DFT results

r2SCAN+U+rVV10 gives LiVCl$_4$ (space group #2) a Li RMS displacement per axis at 0 K of 0.101 Å, a V RMS displacement per axis at 0 K of 0.047 Å and a Cl RMS displacement per axis at 0 K of 0.057 Å.

HSE06 + SOC gives MgGe$_2$Se$_3$ (space group #71) a Seebeck coefficient S (undoped, DOS scattering, 600 K) of 289 uV/K and a Seebeck coefficient S (undoped, DOS scattering, 900 K) of 285 uV/K.

r²SCAN predicts that Tb3CuSnS7 (space group P63) (remark: signs depend on the cell's orientation) has a r33 (electronic contribution) of 0.44 pm/V, a r51 (electronic contribution) of 0.24 pm/V, a r13 (electronic contribution) of 0.24 pm/V and a r41 (electronic contribution) of 0.00 pm/V.

r²SCAN predicts that BaBiO(BO$_3$) (space group #62) has a static ε$_r$ of 15.8.

r²SCAN gives NaHoGeO4 (space group Pnma) (at 600 K) a κ$_L$,a of 2.0 W/m·K, a κ$_{ph}$ ∥ b of 3.0 W/m·K and a c-axis lattice thermal conductivity of 2.2 W/m·K.

r2SCAN+rVV10 predicts that Rb$_2$(OH)Br (space group #11) has a highest phonon frequency ω$_{max}$ of 3751 cm-1, a mean phonon frequency of 409 cm-1, a Debye temperature from the mean phonon frequency of 785 K, a largest phonon band gap of 3165 cm-1, a zero-point energy (ZPE) of 76.1 meV/atom and a c$_V$(298 K) of 0.397 J/(g K).

r²SCAN predicts that Ag$_3$GeF$_7$ (space group #8) has a highest phonon frequency ω$_{max}$ of 634 cm-1, a highest LO phonon frequency at Γ of 634 cm-1, a mean phonon frequency of 240 cm-1, a Debye temperature from the mean phonon frequency of 461 K, a largest phonon band gap of 75 cm-1 and a zero-point energy (ZPE) of 44.7 meV/atom.

r2SCAN + SOC gives electrons in Ga5O7(OH) (space group P63mc) a thermopower at 900 K for a doping level of 1e+18 cm⁻³ of -471 uV/K, a thermopower at 900 K for a doping level of 1e+19 cm⁻³ of -277 uV/K and a thermopower at 900 K for a doping level of 1e+20 cm⁻³ of -109 uV/K.

r2SCAN+rVV10 predicts that CrTeS$_4$ (space group #10) has a Cr RMS displacement per axis at 298 K of 0.083 Å, a Te RMS displacement per axis at 298 K of 0.093 Å and a S RMS displacement per axis at 298 K of 0.094 Å.

HSE06 gives the oxygen 1s core state in beta′-MoO$_3$ a core-electron binding energy (CEBE) measured from the VB top of 526.69 eV.

HSE06 + SOC predicts that electron carriers in MoSeS (space group #187) has a thermopower at 600 K for a doping level of 1e+18 cm⁻³ of -581 uV/K, a thermopower at 600 K for a doping level of 1e+19 cm⁻³ of -383 uV/K, a thermopower at 600 K for a doping level of 1e+20 cm⁻³ of -186 uV/K and a thermopower at 600 K for a doping level of 1e+21 cm⁻³ of -43 uV/K.

r2SCAN+rVV10 gives CsNaSe (space group P4/nmm) a Cs RMS displacement per axis at 298 K of 0.157 Å, a Na RMS displacement per axis at 298 K of 0.144 Å and a Se RMS displacement per axis at 298 K of 0.131 Å.

r²SCAN predicts that half-Heusler LiZnP has a max. polar LO freq. of 427 cm-1.

r2SCAN + SOC gives electrons in PbZrO3 (space group P21/c) a thermopower at 900 K for a doping level of 1e+18 cm⁻³ of -752 uV/K, a thermopower at 900 K for a doping level of 1e+19 cm⁻³ of -553 uV/K, a thermopower at 900 K for a doping level of 1e+20 cm⁻³ of -356 uV/K and a thermopower at 900 K for a doping level of 1e+21 cm⁻³ of -162 uV/K.

r²SCAN gives MgBeSi$_2$As$_4$ (space group #82) an effective longitudinal optical phonon frequency of 49 meV.

r²SCAN gives Ta$_{10}$Ga$_6$N (space group #162) a Ta RMS displacement per axis at 0 K of 0.028 Å, a Ga RMS displacement per axis at 0 K of 0.037 Å and a N RMS displacement per axis at 0 K of 0.052 Å.

r2SCAN+U predicts that MgMnGe2O6 (space group C2/c) (at 600 K) has an a-axis κ$_{ph}$ within one 100 nm crystallite of 2.8 W/m·K, a lattice thermal conductivity along the b axis within a single 100 nm grain of 2.3 W/m·K and a κ$_L$ ∥ c (within one 100 nm grain) of 3.9 W/m·K.

r²SCAN gives ZnBeSe$_2$ (space group #115) (at 600 K) a lattice contribution to the thermal conductivity of 10 W/m·K, an isotopically pure lattice thermal conductivity of 10 W/m·K, a κ$_{lat}$ (grain size 100 nm) of 6.2 W/m·K, a lattice thermal diffusivity of 5.0 mm²/s, a constant-volume heat capacity of 2.01 MJ/(m³ K) and a heat-capacity-weighted anharmonic linewidth (% of frequency) of 1.6.

r²SCAN gives the nitrogen 1s core state in Ti$_3$SiN$_4$ (space group #221) (reference: TiN, in space group 225) a Fermi-referenced E$_B$ of 397.49 eV, a shift in binding energy of 0.32 eV, a core-level binding energy shift due to initial-state effects of 0.34 eV and a screening contribution to ΔE$_B$ of -0.03 eV.

r2SCAN and r2SCAN+rVV10 gives Ba4SbAsO (space group Cmcm) (remark: has imaginary modes) an optical permittivity ε$_{opt}$ of 7.82, an optical refractive index of 2.80, a n$_{max}$ − n$_{min}$ of 0.080, a R (below E$_g$) of 0.224, an electronic part of the polarisability (α$_{el}$) of 39.8 Å³ per formula unit and a max. polar LO freq. of 278 cm-1.

r²SCAN gives BaMg2Ga2N4 (space group Cm) an optical permittivity ε$_{opt}$ of 5.79, a phonon contribution to the static permittivity of 10.4, an optical refractive index of 2.41, a n$_{max}$ − n$_{min}$ of 0.049, a R (below E$_g$) of 0.170 and an electronic part of the polarisability (α$_{el}$) of 17.7 Å³ per formula unit.

r²SCAN predicts that tetragonal rutile SnO$_2$ (at 300 K) has a wavenumber below which vibrational modes carry 50% of the heat current of 104 cm-1 and a wavenumber below which vibrational modes carry 90% of the heat current of 232 cm-1.

r2SCAN+rVV10 gives Sc$_3$AsTe$_3$ (space group #11) (at 300 K) a lattice contribution to the thermal conductivity of 4.4 W/m·K, an isotopically pure lattice thermal conductivity of 4.5 W/m·K, a κ$_{lat}$ (grain size 100 nm) of 2.7 W/m·K, a lattice thermal diffusivity of 3.0 mm²/s, a constant-volume heat capacity of 1.48 MJ/(m³ K) and a heat-capacity-weighted anharmonic linewidth (% of frequency) of 1.1.

HSE06 + SOC predicts that electron carriers in BaSr$_2$GaO$_4$F (space group #140) has a peak τ-scaled power factor σS²/τ at 300 K of 2.6 ×10¹⁰ W/(m K² s), a peak τ-scaled power factor σS²/τ at 600 K of 7.0 ×10¹⁰ W/(m K² s) and a peak τ-scaled power factor σS²/τ at 900 K of 13 ×10¹⁰ W/(m K² s).